First-principles data

DFT (LDA) run on (101)-oriented epsilon-titanium(II) hydride surface, 7.6 Å film finished: density of electronic states g(E) within roughly 0.2 eV on either side of the Fermi level = 0.602 states/eV per atom